Calculated properties

Calculations on Ca₃SbN (Pm3̄m, No. 221) with r2SCAN+rVV10 yield a total magnetic moment per atom of 0.0 μB/atom.
With rev-vdW-DF2, we obtain for Li2PbZn3Cl12 (P2/m) a total magnetic moment per atom of 0.0 μB/atom.
With r2SCAN+rVV10, we obtain for scheelite-type hafnium orthosilicate (I4₁/a, No. 88) a total magnetic moment per atom of 0.0 μB/atom.
With r2SCAN meta-GGA, we obtain for AcUO₄ (C2/m, No. 12) (remark: the magnetic order is undecided) a total magnetic moment per atom of 0.2 μB/atom.
With r2SCAN meta-GGA, we obtain for NaInSe2 (R-3m) a total magnetic moment per atom of 0.0 μB/atom.
With r2SCAN meta-GGA, we obtain for Pd₂GaAl (P2₁, No. 4) a total magnetic moment per atom of 0.0 μB/atom.
Calculations on La₂Ni₂Zn (Immm, No. 71) with r2SCAN meta-GGA yield a total magnetic moment per atom of 0.0 μB/atom.
With r2SCAN meta-GGA, we obtain for Zr₃Nb₂Ga₄ (P6₃/mcm, No. 193) a total magnetic moment per atom of 0.0 μB/atom.
Calculations on AcRu2Si2 (I4/mmm) with DFT (PBE) yield a total magnetic moment per atom of 0.0 μB/atom.
With r2SCAN+rVV10, we obtain for CsPd3Te2 (R-3m) a total magnetic moment per atom of 0.0 μB/atom.